Simulation summary

At the r2SCAN+rVV10 level, the reaction O-Ni(acac)* + N2H4 → O-Ni(NHNH2)* + Hacac (co-reactant's ligand exchange; following O-H* + Ni(acac)2 → O-Ni(acac)* + Hacac; the grafted Ni is bonded to one O and one OH of the surface) on α-cristobalite SiO$_2$(101) with 4.9 single Si-OH groups per nm² (surface supercell of 1.63 nm²) shows a formed Ni-N bond length in the final state (FS) of 1.82 Å.